{"formula": "F5GaMg", "sg": "#20", "xc": "HSE", "computed min. direct gap [eV]": 8.44}
{"formula": "Al2La2O7Sr", "sg": "#65", "xc": "HSE", "computed min. direct gap [eV]": 4.75, "crystallographic density D_x [g/cm³]": 6.21, "formation energy ΔE_cp relative to the most competing phases [meV per atom]": 6}